Q: What does RPBE//rev-vdW-DF2 give for Mo(PhEt) adsorbed on Mo(110) precovered with 8.0 O per nm² (1.12 nm² cell, PhEt: ethylbenzene) (remark: the same calculation in rev-vdW-DF2 missed its lab check on clean surfaces; it binds differently on the clean surface)?
A: The change in adsorbate binding energy from the clean surface (positive = weakened, negative = strengthened) is 0.49 eV.

Task: estimate the harmonic transition-state theory on r²SCAN+rVV10//rev-vdW-DF2 result for the reaction Ir(Me-amd)(CO)* → Ir(Me-amd)* + CO* on Ir(111) (Me-amd: N,N'-dimethylacetamidinate) (remark: the same calculation in rev-vdW-DF2 missed its lab check on barriers).
Answer: log10 of the rate constant of the forward reaction in s⁻¹ at 200 °C 7.8, log10 of the rate constant of the forward reaction in s⁻¹ at 300 °C 9.1, log10 of the rate constant of the forward reaction in s⁻¹ at 400 °C 10.0 and log10 of the reverse rate coefficient in s⁻¹ per surface site at 300 °C, for unit coverages of the reacting species 7.7

Task: estimate the LAK on r²SCAN geometries result for an O atom (bonded to 2 Ga and 2 Zn; 3.14 Å from the defect) at an O vacancy holding two H (charge +2; as one H on metal and a hydroxyl; the missing O was bonded to 2 In and 1 Ga; nearest metals In at 2.1 Å, In at 2.4 Å, Ga at 2.4 Å, Ga at 3.2 Å and Zn at 3.5 Å) in amorphous In-Ga-Zn-O (In:Ga:Zn = 3:1:2) (remark: such values missed their lab check; a learned potential made the glass).
Answer: ¹⁷O NMR quadrupolar coupling parameter C_Q -2.91 MHz

Task: estimate the r²SCAN + T-matrix and Boltzmann transport result for Ta on Zn's site in ZnInGaO4 (space group R3m) (ordered model, charge +3, no free-carrier scattering, 1e20 defects/cm³) (remark: this method missed its lab check on dopants that give free carriers; the defect's scattering is probably a little low; the real, disordered material conducts heat much less well).
Answer: lattice thermal conductivity perpendicular to the c axis at 300 K 17.9 W m⁻¹ K⁻¹ and phonon thermal conductivity parallel to the c-axis at T = 300 K 13.6 W m⁻¹ K⁻¹

Task: estimate the transition-state theory on rev-vdW-DF2//r²SCAN+rVV10 result for H2 adsorbed on TiN(111), with a full layer of O in the places of the next N, and H on one O in three, carrying the product of O-H* + RuCp2 → O-Ru(C5H5)* + CpH (0.93 nm² cell) (remark: not checked against measurements).
Answer: log10 of the molecular desorption rate constant in s⁻¹ at 250 °C 13.0, log10 of the molecular desorption rate constant in s⁻¹ at 350 °C 13.0 and log10 of the molecular desorption rate constant in s⁻¹ at 450 °C 13.0

Task: estimate the r²SCAN+rVV10 result for an unsupported (001) nanosheet comprising 12 cationic layers of orthorhombic Pca21-HfO2 (polar axis c, with 1 × (OH⁻ added on the positive face and H⁺ added on the negative face) per 26 Å² cell) (remark: not checked against measurements).
Answer: effective coordination number (ECoN) of cation layer 1 from the positive polar face 5.5, effective coordination number (ECoN) of cation layer 2 from the positive polar face 6.8, effective coordination number (ECoN) of cation layer 3 from the positive polar face 6.8, effective coordination number (ECoN) of cation layer 4 from the positive polar face 6.8, effective coordination number (ECoN) of cation layer 5 from the positive polar face 6.8 and effective coordination number (ECoN) of cation layer 6 from the positive polar face 6.8

Task: estimate the transition-state theory on RPBE with PBEsol's prefactor result for a single Mo adatom on two layers of pseudomorphic Cu on Rh(111) (remark: not checked against measurements; the adatom is metastable, as it's lower once it enters or rearranges the surface; functionals disagree on its spin; the added element's arrangement is assumed; only a scale, as the barrier is under 3 kT).
Answer: hopping rate per path in the easiest direction at 25 °C 6.1e+12 s⁻¹, hopping rate per path in the easiest direction at 100 °C 6.3e+12 s⁻¹, hopping rate per path in the easiest direction at 250 °C 6.5e+12 s⁻¹ and hopping rate per path in the easiest direction at 400 °C 6.7e+12 s⁻¹

Task: estimate the CCSD(T)//ωB97X-D3(BJ) result for oxygen atom transfer between MoOCl3 and CO to give MoCl3 and CO2 in the gas phase (remark: the same calculation in ωB97M-V missed its lab check on activation energies; its basis overbinds saddles with such heavy atoms, so the barrier is probably too low).
Answer: transition-state enthalpy relative to the free reactants at 298 K for the quartet pathway 274.5 kJ mol⁻¹

Q: What does HSE06//r²SCAN+rVV10 give for a single Pb adatom on monolayer MoS2 (remark: the same calculation in r2SCAN+rVV10 missed its lab check on barriers)?
A: The minimum activation energy for surface diffusion by hopping is 0.148 eV.

Task: estimate the r²SCAN ΔSCF result for a vacancy–S defect pair (VSi–SO) in alpha-quartz SiO2 (space group P3_221) (charge +2, atom: S with 3 O at 1.54 to 1.57 Å, part of the defect) (remark: such values missed their lab check, which had only other elements).
Answer: final-state screening term in ΔE_B(S 2p) relative to S_O(q = 0) 0.49 eV

Q: What does harmonic transition-state theory on rev-vdW-DF2 give for splitting of chemisorbed CH2NH2 into adsorbed CH2NH and a hydrogen adatom on Al-terminated θ-CuAl2(001) (remark: this method missed its lab check on barriers)?
A: The log10 of the rate constant of the forward reaction in s⁻¹ at 200 °C is 5.0, the log10 of the rate constant of the forward reaction in s⁻¹ at 300 °C is 6.4, the log10 of the rate constant of the forward reaction in s⁻¹ at 400 °C is 7.4 and the log10 of the reverse rate coefficient in s⁻¹ per surface site at 300 °C, for unit coverages of the reacting species is 0.7.

Q: What does LDA give for charge-compensated Y/Sc co-doped polar orthorhombic Hf0.5Zr0.5O2 (Pca2_1) with Y on 3.12% and Sc on 3.12% of cation sites and vacancies on 1.56% of O sites (stress-free, one quasi-random Hf15Zr15YScO63 cell, single domain, axis 1 the long one and 3 along the polarization as counted from fluorite) (remark: not checked against measurements)?
A: The stiffness coefficient C44 is 85 GPa, the stiffness coefficient C55 is 88 GPa and the stiffness coefficient C66 is 124 GPa.

Task: estimate the HSE06 result for cation-deficient wurtzite AlN with 4.17% of cation sites vacant to compensate O on 12.5% of anion sites (stress-free, Al46N42O6 cell) (remark: the same calculation in r2SCAN+rVV10 missed its lab check).
Answer: optical dielectric constant normal to the c-axis 3.91 and ε∞ (E ∥ c) 4.07

Q: What does r²SCAN+rVV10 give for polar orthorhombic (Pca21) Hf0.5Zr0.5O2 with Ce on 6.25% of the cation sites ((001) film at +2% biaxial strain, one quasi-random Hf15Zr15Ce2O64 cell, lowest unconstrained path found for polarization reversal in 32 formula units)?
A: The transition-state cell volume normalized per cation site is 35.18 Å^3 and the calculated energy band gap (at the transition state) is 2.34 eV.

Task: estimate the harmonic transition-state theory on rev-vdW-DF2 result for Si3H8* → SiH3SiH2* + SiH3* on Si-terminated NbSi2(10-12) (remark: this method missed its lab check on barriers; it probably has a faster way to split; no saddle was found on the path).
Answer: log10 of the rate constant of the forward reaction in s⁻¹ at 200 °C 13.0, log10 of the rate constant of the forward reaction in s⁻¹ at 300 °C 13.1, log10 of the rate constant of the forward reaction in s⁻¹ at 400 °C 13.1, log10 of the reverse rate coefficient in s⁻¹ per surface site at 300 °C, for unit coverages of the reacting species 5.1 and log10 of the reactive uptake coefficient per gas-surface collision at T = 300 °C 0.0

Q: What does rev-vdW-DF2 give for the reaction Mo((CH3)3CNH)(NH2)* + H* → Mo(NH2)* + (CH3)3CNH2* on Mo/N-terminated β-Mo2N(001) (remark: this method missed its lab check; the program warned about an electronic state; only an estimate, as no saddle converged)?
A: The activation barrier from reactants adsorbed at infinite separation is 1.77 eV.

Q: What does ωB97M-V//ωB97X-D3(BJ) give for the gas-phase ion-pair formation e⁻ + AlMe(iPr) → AlMe⁺ + iPr⁻ + e⁻ (remark: not checked against measurements)?
A: The thermodynamic threshold energy at 0 K is 9.32 eV.

Task: estimate the CCSD(T) with measured sublimation enthalpies and rev-vdW-DF2's formation energy of the solid result for the reaction Ni(tmeda)Cl2(g) + 5/6 Si3H8(g) → NiSi2(s) + tmeda(g) + 1/2 SiCl4(g) + 10/3 H2(g) (tmeda: tetramethylethylenediamine).
Answer: enthalpy change of the reaction at 298 K -1.92 eV

Task: estimate the rev-vdW-DF2 result for Re substitutional at the Se site of freestanding single-layer 2H-WSe2 (remark: such values missed their lab check).
Answer: (0/1+) thermodynamic transition level above the valence band edge 0.09 eV, (0/1+) thermodynamic transition level below the conduction band edge 1.51 eV, position of the +1/0 defect transition level relative to E_vac -5.22 eV, (1-/0) thermodynamic transition level above the valence band edge 1.30 eV, (1-/0) thermodynamic transition level below the conduction band edge 0.30 eV and position of the 0/-1 defect transition level relative to E_vac -4.02 eV

Task: estimate the HSE06 result for a vacancy–B defect pair (VGa–BGa) in wurtzite GaN (space group P6_3mc) (charge -1, spin 1, about C1 symmetry, nucleus: N with 3 Ga at 1.92 to 1.93 Å, 3.63 Å from the atom with the most spin).
Answer: l = 1 component of the spin population in the atom's PAW sphere 0.537 electrons

Q: What does r2SCAN give for an O atom (bonded to 1 In and 3 Zn; 2.70 Å from the defect) at an O vacancy holding one H (charge -1; as H on metal; the missing O was bonded to 1 Ga and 3 Zn; nearest metals Ga at 1.7 Å, Zn at 2.0 Å, Zn at 2.5 Å, Zn at 2.6 Å and Zn at 3.3 Å) in amorphous In-Ga-Zn-O (In:Ga:Zn = 1:1:4) (remark: such values missed their lab check; a learned potential made the glass; it may ionize in a larger cell; metals trap two of the electrons, and in HSE06 such forms are almost never as stable as charge +1; includes a lasting rearrangement of the glass)?
A: The ¹⁷O NMR quadrupolar coupling parameter C_Q is 4.30 MHz and the EFG asymmetry parameter η is 0.83.

Task: estimate the LAK on r²SCAN geometries result for an O atom (bonded to 3 In; 3.22 Å from the defect) at an O vacancy holding one H (charge -1; as H on metal; the missing O was bonded to 2 In and 1 Ga; nearest metals Ga at 1.9 Å, In at 2.2 Å, In at 2.5 Å, In at 3.5 Å and In at 3.7 Å) in amorphous In-Ga-Zn-O (In:Ga:Zn = 3:1:1) (remark: such values missed their lab check; a learned potential made the glass; it may ionize in a larger cell; metals trap two of the electrons, and in HSE06 such forms are almost never as stable as charge +1).
Answer: ¹⁷O NMR quadrupolar coupling parameter C_Q 3.91 MHz

Task: estimate the r²SCAN+rVV10 result for cation-anion co-doped ZrO2 (Y on 12.5% of metal sites, F on 6.25% of anion sites) in the antipolar orthorhombic Pbca phase (stress-free, one quasi-random Zr28Y4O60F4 cell) (remark: not checked against measurements).
Answer: shortest pseudocubic lattice parameter 5.083 Å, intermediate pseudocubic lattice parameter 5.137 Å and longest pseudocubic lattice constant 5.284 Å

Q: What does optB88-vdW//r²SCAN+rVV10 give for the reaction [C2H3O2]* + MoCl5 → Cl* + [C2H3O2]MoCl4* at a full inhibitor layer of acetic acid (bound by AcOH → C2H3O2* + ½ H2; 7.6 per nm²) on Ru (0001), bare (1.57 nm² cell) (remark: not checked against measurements; the adsorbed precursor is ionized, so this holds only at about one per cell)?
A: The activation barrier from the adsorbed state is 2.46 eV.